- Co2AgAl4 [R-3m]: PBEsol+SOC DOS near EF (about ±0.2 eV) 0.559 states/eV per atom, max. atomic spin moment ms 0.594 Bohr magnetons, magnitude of the largest atomic orbital magnetic moment 0.020 Bohr magnetons